Calculated properties

ordered In0.5Ga0.5N (space group No. 160) by PBEsol => frequency of the lowest Γ-point optical mode (negative values denote imaginary frequencies) 102.5 cm-1
AlGa3N3P (space group No. 8) by PET-MAD-S 1.6 (machine-learned potential) => frequency of the lowest Γ-point optical mode (negative values denote imaginary frequencies) 125.5 cm-1
LaBiTi2O6 (space group R32) by MACE-MPA-0 (machine-learned potential) => frequency of the lowest Γ-point optical mode (negative values denote imaginary frequencies) -94.41 cm-1
Li3SI (space group No. 146) by PET-MAD-S 1.6 (machine-learned potential) => frequency of the lowest Γ-point optical mode (negative values denote imaginary frequencies) 58.36 cm-1
Tl3ClBr2 (space group No. 187) by LDA => frequency of the lowest Γ-point optical mode (negative values denote imaginary frequencies) 29.08 cm-1
CdZnCl4 (space group C2/m) by r²SCAN+D3(BJ) => frequency of the lowest Γ-point optical mode (negative values denote imaginary frequencies) 60.16 cm-1
Hf2W3N5 (space group R-3m) by PET-OMAD-S (machine-learned potential) => frequency of the lowest Γ-point optical mode (negative values denote imaginary frequencies) -81.94 cm-1
NbSi7C8 (space group R3m) by SevenNet-l3i5 (machine-learned potential) => frequency of the lowest Γ-point optical mode (negative values denote imaginary frequencies) 64.69 cm-1
MgSnCSe (space group R3m) by PBEsol => frequency of the lowest Γ-point optical mode (negative values denote imaginary frequencies) 96.80 cm-1
ordered W0.75Mo0.25O3 (space group No. 107) by PET-OMat-S (machine-learned potential) => frequency of the lowest Γ-point optical mode (negative values denote imaginary frequencies) -138.8 cm-1
2H-InCuO2 (space group No. 194), +1.2% isotropic strain within the (0001) plane by PET-OMAD-S+D3(BJ) (machine-learned potential) => frequency of the lowest Γ-point optical mode (negative values denote imaginary frequencies) 27.18 cm-1
α-WSi2 by revPBE => frequency of the lowest Γ-point optical mode (negative values denote imaginary frequencies) 257.0 cm-1
YBiH2O4 (space group Pm) by MACE-MPA-0 (machine-learned potential) => frequency of the lowest Γ-point optical mode (negative values denote imaginary frequencies) 40.40 cm-1
PbBi2Te4, sheet by PBEsol => frequency of the lowest Γ-point optical mode (negative values denote imaginary frequencies) 25.65 cm-1
NaAuHg (space group P-6m2) by PBE => frequency of the lowest Γ-point optical mode (negative values denote imaginary frequencies) 39.36 cm-1
In2Ba (space group No. 129) by r2SCAN => frequency of the lowest Γ-point optical mode (negative values denote imaginary frequencies) 51.84 cm-1
SnHfSSe3 (space group No. 156) by PBE+D3(BJ) => frequency of the lowest Γ-point optical mode (negative values denote imaginary frequencies) 25.01 cm-1
SnBaO2 (space group No. 99) by optB88-vdW => frequency of the lowest Γ-point optical mode (negative values denote imaginary frequencies) 123.3 cm-1
Al2Ga3InSb6 (space group No. 8) by PET-MAD-S 1.6 (machine-learned potential) => frequency of the lowest Γ-point optical mode (negative values denote imaginary frequencies) 37.14 cm-1
TaGe2 (space group No. 139) by PBEsol => frequency of the lowest Γ-point optical mode (negative values denote imaginary frequencies) 166.8 cm-1
In3B3N5As (space group No. 156) by PET-OMAD-S (machine-learned potential) => frequency of the lowest Γ-point optical mode (negative values denote imaginary frequencies) -62.01 cm-1
Al5PtNi (space group No. 160) by EAM (force field) (remark: doubtful: it relaxed to a cell whose proportions differ from the given one's by over 8%) => frequency of the lowest Γ-point optical mode (negative values denote imaginary frequencies) 44.38 cm-1
BaMgSe2 (space group R-3m) by PBE+D4 (remark: doubtful) => frequency of the lowest Γ-point optical mode (negative values denote imaginary frequencies) 96.79 cm-1
WCu2S4, nanosheet, biaxial in-plane strain ε = +2% by PET-OMat-S (machine-learned potential) => frequency of the lowest Γ-point optical mode (negative values denote imaginary frequencies) 91.07 cm-1
CuBiSrSe3 (space group No. 63) by SevenNet-l3i5 (machine-learned potential) => frequency of the lowest Γ-point optical mode (negative values denote imaginary frequencies) 31.04 cm-1
Sn3Mg2S4Se (space group No. 44) by PET-OMat-S (machine-learned potential) => frequency of the lowest Γ-point optical mode (negative values denote imaginary frequencies) -84.84 cm-1
SnMgN2 (space group No. 156) by PBEsol+D3(BJ) => frequency of the lowest Γ-point optical mode (negative values denote imaginary frequencies) 124.5 cm-1
tetragonal IrV, +1.5% isotropic strain within the (001) plane by revPBE => frequency of the lowest Γ-point optical mode (negative values denote imaginary frequencies) 151.1 cm-1
ordered Ga0.2Al0.8P0.2As0.8 (space group No. 160) by GFN1-xTB (tight binding) => frequency of the lowest Γ-point optical mode (negative values denote imaginary frequencies) 38.00 cm-1
HfWO5 (space group I4mm) by PET-OMAD-S (machine-learned potential) => frequency of the lowest Γ-point optical mode (negative values denote imaginary frequencies) -167.8 cm-1
ordered ZnSe0.5Te0.5 (space group No. 115) by PBEsol => frequency of the lowest Γ-point optical mode (negative values denote imaginary frequencies) 58.55 cm-1
rock salt InN, +0.75% isotropic strain within the (001) plane by PBEsol => frequency of the lowest Γ-point optical mode (negative values denote imaginary frequencies) 248.5 cm-1